Calculated properties

gaseous Cu(nacnac)(PH3), name: (N,N'-dimethyl-2,4-pentanediiminato)(phosphine)copper by binary-encounter-Bethe (BEB) theory on G0W0 levels//ωB97X-D3(BJ) (remark: not checked against measurements) => total electron-impact ionization cross section at 8 eV 0.513 Å², total electron-impact ionization cross section at 10 eV 1.58 Å², total electron-impact ionization cross section at 12 eV 2.94 Å², total electron-impact ionization cross section at 15 eV 6.02 Å², total electron-impact ionization cross section at 20 eV 12.9 Å², total electron-impact ionization cross section at 30 eV 22.9 Å²
Ba-site co-substituted BaZrO3 perovskite (1 Bi + 1 Li, 8-f.u. cell), lowest-energy configuration located, stress-free, space-group symmetry P4mm, apc ≤ bpc ≤ cpc, clamped single domain at 0 K by r2SCAN+rVV10 with PBEsol's Born charges and ε∞ (remark: this method missed its lab check; the cell is polar, so this may be a frozen ferroelectric's response) => directionally averaged static relative permittivity εr 33.2, static dielectric tensor component εaa 34.2, total (electronic + ionic) dielectric constant along b 34.2, zero-frequency relative permittivity for E ∥ c 31.2